{"formula": "Na2AuCuSe2", "sg": "C2/m", "xc": "PBEsol", "conduction-band effective mass [m₀]": 0.23}